Computed values

With HISS, we obtain for a Si vacancy near the interface of SiO2 on Si(111) (8.0 Å into the Si from interface 1, at a site bonded to 4 Si) (remark: one site in one model; a metastable level in HSE06; a nearby site is lower; a lower state of another sort isn't counted; the same calculation in HSE06 missed its lab check) a Fermi energy relative to the Si VBM at which charge states 0 and -1 are equally stable of 1.08 eV and a Fermi energy relative to the Si VBM at which charge states -1 and -2 are equally stable of 1.15 eV. With HSE06, we obtain for an O vacancy near the interface of HfO2/SiO2 on Si(001) (model 2) (2.0 Å from the second SiO₂/HfO₂ interface, numbered 3, into amorphous HfO₂, 3 Hf bonded) (remark: one site in one model; one charge is only metastable; the glass itself may hold the carrier; the defect moves or rebonds away from this site; a lower structure may be missing; this method missed its lab check) a Fermi energy relative to the Si VBM at which charge states +2 and 0 are equally stable of 1.83 eV, an E_CBM(Si) − ε(+2/0) of -0.71 eV, an Et − Ev (+2/0), a-HfO₂ of 4.72 eV, an E_CBM(a-HfO₂) − ε(+2/0) of 0.83 eV, an Et − Ev (+2/0), a-SiO₂ of 5.42 eV and an E_CBM(a-SiO₂) − ε(+2/0) of 2.05 eV. With HSE06, we obtain for interstitial O near the Si(001)/Al₂O₃ interface (1.9 Å into the Si from interface 2, lower (001) face of Si against Al₂O₃, bonded to 2 Si at charge 0 and to 2 Si at charge -2) (remark: one site in one model; includes a wider rearrangement of the stack; its rebonding leaves an atom further out short of a bond; not converged with the cell's size; its depth differs with its charge; this method missed its lab check) a Fermi energy relative to the Si VBM at which charge states 0 and -2 are equally stable of 1.13 eV, an E_CBM(Si) − ε(0/-2) of -0.01 eV, an Et − Ev (0/-2), a-Al₂O₃ of 4.56 eV and an E_CBM(a-Al₂O₃) − ε(0/-2) of 0.88 eV. Calculations on interstitial H near the Si(111)/Si₃N₄ interface (0.6 Å inside a-Si₃N₄ from interface 1, coordinated by 1 N (q = +1) or 1 Si (q = -1)) with HISS (remark: one site in one model; one charge is only metastable; its rebonding leaves an atom further out short of a bond; the same calculation in HSE06 missed its lab check) yield a Fermi energy relative to the Si VBM at which charge states +1 and 0 are equally stable of 1.82 eV. Calculations on V_Si near the interface of Hf₀.₅Zr₀.₅O₂/SiO₂ on Si(001) (in Si, 1.7 Å from interface 1 (upper Si(001) face in contact with SiO₂), site coordinated by 4 Si) with HISS (remark: one site in one model; one charge is only metastable; includes a wider rearrangement of the stack; the same calculation in HSE06 missed its lab check) yield a Fermi energy relative to the Si VBM at which charge states 0 and -1 are equally stable of 1.53 eV. Calculations on a Si vacancy near the interface of pseudomorphic Si on Si0.75Ge0.25(001) (2.0 Å into the Si from interface 1, at a site bonded to 4 Si) with HSE06 (remark: one site in one model; a nearby site is lower; a lower state of another sort isn't counted; this method missed its lab check) yield a Fermi energy relative to the Si VBM at which charge states -1 and -2 are equally stable of 0.93 eV and an E_CBM(Si) − ε(-1/-2) of 0.05 eV. Calculations on interstitial H near the interface of HfO2 on Si(001) (0.1 Å into the amorphous HfO2 from interface 2, the lower (001) face of Si against HfO2, bonded to 2 Si at charge +1, bonded to 1 Si at charge -1) with HSE06 (remark: one site in one model; a metastable level; its rebonding leaves an atom further out short of a bond; this method missed its lab check) yield a Fermi energy relative to the Si VBM at which charge states +1 and 0 are equally stable of 0.70 eV, an E_CBM(Si) − ε(+1/0) of 0.42 eV, an Et − Ev (+1/0), a-HfO₂ of 3.57 eV, an E_CBM(a-HfO₂) − ε(+1/0) of 1.98 eV, a Fermi energy relative to the Si VBM at which charge states 0 and -1 are equally stable of 0.16 eV and an E_CBM(Si) − ε(0/-1) of 0.97 eV. Calculations on P on the Si site near the interface of Si₄O₅N₂ on Si(001) (distance from interface 1 into the Si: 1.0 Å) with TASK (remark: one site in one model; a metastable level in HSE06; the same calculation in HSE06 missed its lab check) yield a Fermi energy relative to the Si VBM at which charge states +1 and 0 are equally stable of 0.99 eV and a Fermi energy relative to the Si VBM at which charge states 0 and -1 are equally stable of 0.87 eV. With r²SCAN, we obtain for V_Si near the Si₂N₂O/Si(001) interface (0.9 Å into the Si from interface 2, at a site bonded to 1 N + 1 O + 2 Si) (remark: one site in one model; one charge is only metastable; a broken-symmetry spin state; the same calculation in HSE06 missed its lab check) a Fermi energy relative to the Si VBM at which charge states +1 and 0 are equally stable of -0.16 eV.